Simulation summary

formula	space group	system	functional	magnetic moment per atom [Bohr magnetons per atom]
MnOTeZn(11-20) surface	P3m1	7.8 Å film	LDA+U	1.25